{"compound": "amorphous In-Ga oxide (In:Ga = 1:1)", "system": "Ga atom (bonded to 5 O; to 4 O without the defect; 3.68 Å from the defect) at an O vacancy holding one H (charge -1; as H on metal; the missing O was bonded to 3 In and 1 Ga; nearest metals Ga at 1.9 Å, In at 2.4 Å, In at 2.6 Å, In at 2.7 Å and In at 3.1 Å)", "method": "LAK on r²SCAN geometries", "remark": "such values missed their lab check; a learned potential made the glass; it may ionize in a larger cell; metals trap two of the electrons, and in HSE06 such forms are almost never as stable as charge +1; includes a lasting rearrangement of the glass; the sign means little, as η is near 1", "nuclear quadrupole coupling constant C_Q of ⁷¹Ga [MHz]": 18.2}
{"compound": "SiF4 + SiHCl → SiHClFSiF3 (insertion, gas phase)", "method": "PW6B95-D3(BJ)//ωB97X-D3(BJ)", "ΔH_rxn at 298 K [kJ mol⁻¹]": -156.7}
{"compound": "adsorbate-free W(110)", "system": "band of the Mo-O stretch of O bonded to Mo and W (mixed with the W-O stretch of O bonded to Mo and W; one mode per cell) at the reacting site before the step MoO2Cl* → MoO2* + Cl* (earlier: MoO2Cl2 dissociates at its bond to Cl), 1.1 nm² cell", "method": "r²SCAN+rVV10", "remark": "not checked against measurements; other bonds also changed, which the equation doesn't show", "absolute IR intensity A per cell (E-field perpendicular to the surface) [km/mol]": 3.9}
{"compound": "hydroxylated bixbyite In2O3(111), with 3.4 bridging OH per nm²", "system": "reaction OH* + EtOH → OEt* + H2O (surface group's replacement), 1.78 nm² cell", "method": "r²SCAN+rVV10", "remark": "not checked against measurements", "adsorption energy before reaction (negative if bound) [eV]": -1.30, "energy of the separated products relative to the separated reactants [eV]": -0.15, "ΔE_rxn from the separated reactants to the adsorbed products, prior to desorption [eV]": -0.98, "desorption energy E_des (gaseous product) [eV]": 0.82}